First-principles data

Sc3BiO4S2 (Amm2) was studied in PBEsol, where its mean electron effective mass equals 0.99 electron masses.
Within GLLB-SC, a two-dimensional crystal of Ge4S2SeTe (Pm) (thickness of 2 layers) is found to have a mean electron effective mass of 0.22 electron masses.